| Formula | Symmetry | Case | Method | Result |
|---|---|---|---|---|
| monoclinic Cs2HgPo2 | No. 12 | uniaxial ε_[001] = +1.5%, ε⊥ = 0 | PET-MAD-S 1.6 (machine-learned potential) | energy relative to the unstrained structure 2.757 meV atom⁻¹; uniaxial stress (tension positive) 0.267 GPa |
| trigonal Sc2InAl3N6 | No. 164 | +1.6% equibiaxial strain in (0001) | DFT-PBEsol | energy relative to the unstrained structure 8.175 meV atom⁻¹; half-trace of the in-plane stress tensor (compression negative) 8.195 GPa |
| Rh7Ga | Fm-3m | +0.8% uniaxial strain along [001] | DFT (LDA) | average DOS within approximately ±0.2 eV of the Fermi level 1.075 states/eV per atom |
| trigonal SnSbAsO6 | No. 149 | - | SOGGA | elastic stiffness coefficient c13 66.35 GPa; elastic stiffness coefficient c33 117.6 GPa; elastic stiffness coefficient c44 37.98 GPa; ν_VRH 0.317; aggregate compressional wave velocity VP 5.568 km s⁻¹; transverse acoustic velocity vT in polycrystalline form 2.881 km s⁻¹ |